{"compound": "(11-20) Al1 Ba2 Ga1 Pd6 surface", "space_group": "R-3", "system": "13.3 Å film", "method": "DFT (PBEsol)", "N(E) within ~0.2 eV of EF [states/eV per atom]": 0.430}
{"compound": "Li2O", "space_group": "Fm-3m", "system": "Re substituting for Li, 1 in 32", "method": "DFT (PBEsol)", "remark": "doubtful", "maximum site-projected spin moment [μ_B]": 1.742}
{"compound": "Ag1 Al1 Y1", "space_group": "P31m", "system": "substitutional Ni on the Ag site (next to 6 Al and 3 Y), 1 in 9", "method": "DFT (PBEsol)", "substitution energy [eV]": -0.59}
{"compound": "Ga8Te3Se5", "space_group": "P3m1", "method": "MACE-MPA-0+D3(BJ) (machine-learned potential)", "B0 [GPa]": 34}
{"compound": "Cs2 F5 Zn1", "space_group": "P4/mmm", "system": "neutral F vacancy (5-fold site), 32-atom cell, from the pure elements", "method": "WC", "remark": "doubtful: it includes the strain energy of another functional's geometry", "formation enthalpy [eV]": 0.45}
{"compound": "Lu3ScIn2F14", "space_group": "Imm2", "method": "DFT (PBEsol)", "E_f [eV atom⁻¹]": -3.53}
{"compound": "As1 Mo1 P1", "space_group": "C2/m", "method": "PET-OMat-S (machine-learned potential)", "remark": "without LO-TO splitting", "top zone-centre optical mode [cm^-1]": 403}
{"compound": "Ca1 N2 Sr1 Zn1", "space_group": "I4mm", "method": "HISS", "stiffness matrix element C44 [GPa]": 26.06, "Voigt-Reuss-Hill Poisson ratio ν_VRH": 0.279, "aggregate compressional wave velocity VP [km/s]": 5.752, "vt (polycrystal) [km/s]": 3.186, "elastic Debye temperature θD [K]": 407.0}